Simulation summary

Q: What does LC-ωPBE give for a near-interface Si dangling bond backed by three O, SiO₂ on Si₀.₇₅Ge₀.₂₅(001) strained to Si (3.6 Å into the amorphous SiO2 from interface 2, total charge 0, reaction: Si• + NH3 → Si-NH2 + H) (remark: one path at one site in one model; the bonds that change differ from those named; more than one step, with one saddle converged; not checked against measurements)?
A: The energy at the top of the minimum-energy path relative to the unreacted neutral dangling bond and isolated NH₃ is 0.28 eV.